Calculated properties

Formula & Symmetry & System & Functional & WF [eV] \\
\hline
SrNiAl2 & R3m & (11-20) surface, 8.4 Å film & r2SCAN & 3.45 \\